Compound; System; Theory; Remark; Defect transition level (+1/0) above E_V of Al0.25Ga0.75N [eV]; Defect transition level (0/-1) above E_V of Al0.25Ga0.75N [eV]
twofold-coordinated N with a dangling bond (bonded to two Si) near Si3N4/Al0.25Ga0.75N interfaces on polar Al0.25Ga0.75N faces; 5.4 Å into the a-Si3N4 layer from interface 1 with the (0001) metal face of Al0.25Ga0.75N; r²SCAN; "one site in one model; the same calculation in HSE06 missed its lab check"; 0.96; 1.50